Computed values

reduced-density amorphous InGaZnO4 (ρ = 5.53 g cm⁻³), Ga atom (neighbours O at 1.81, 1.83 and 1.88 Å; H at 1.65 Å; nearest metal Ga at 3.11 Å; 1.65 Å from the defect) at an O vacancy holding one H (charge +1; as H on metal; the missing O was bonded to 3 In and 1 Ga; nearest metals Ga at 1.9 Å, In at 2.2 Å, In at 2.4 Å, In at 2.6 Å and Zn at 3.3 Å)
functional: LAK ΔSCF on r2SCAN geometries
remark: not checked against measurements; a learned potential made the glass; includes a lasting rearrangement of the glass; without the cell's charged background, about 0.2 eV higher per unit of positive charge
core-electron binding energy shift ΔCEBE of Ga 2p from the Ga mean in the defect-free film: -0.09 eV